B3Ca5FO9 (Cm) by vdW-DF (remark: doubtful) → orientationally averaged effective hole mass (harmonic average) 3.040 m0